Computed values

Crystal; System; Theory; Remark; Result
hydroxylated monoclinic HfO2(-111) surface bearing 2.3 terminal OH, 2.3 bridging OH and 2.3 H2O per nm²; reaction O-H* + HfCl4 → O-HfCl3* + HCl (first ligand exchange), 1.31 nm² supercell; HSE06-D3(BJ)//r2SCAN+rVV10; other bonds change too; "calculated post-reaction bandgap of the thin slab with surface states included and any volatile product desorbed 5.70 eV; highest occupied level of the slab relative to the vacuum level after the reaction and removal of any gaseous product -8.14 eV; slab LUMO energy relative to vacuum after the reaction step (any gaseous product removed) -2.44 eV"
α-quartz SiO2 (0001), 9.7 F/nm²; etch step (*O)2SiF2 + F(g) → (*O)SiF3 + *O• (F• breaking the Si-O back bond, from the Si side), 1.44 nm² surface cell; r2SCAN+rVV10; not checked against measurements; "ΔE_ads before reaction (negative if bound) -0.33 eV; energy of the product relative to the separated reactants -0.73 eV; E_rxn at the lowest-energy site found, separated reactants → product -0.95 eV"
4H-silicon carbide; complex formed by a phosphorus-on-carbon substitution and interstitial carbon (P_C–C_i), k-type C site, M = 1 μB (q = +2), M = 0 μB (q = +1), metastable structure at q = +1; r2SCAN; "the pair isn't bound at some charges; such barriers missed their lab check, and real ones can be far lower"; "classical barrier to hole trapping by the defect in charge state +1, from configuration-coordinate curves 0.03 eV; non-radiative hole-capture barrier by Marcus theory, starting from charge state +1 0.06 eV"
V_O near the interface of orthorhombic HfO2 with its (100) face on amorphous SiO2; 3.0 Å on the HfO2 (orthorhombic) side of interface 2, site bonded to 4 hafnium atoms; HSE06; "one site in one model; this method missed its lab check"; Fermi-contact term A_iso for Hf-177, atom of highest spin density, q = -1 -27.6 MHz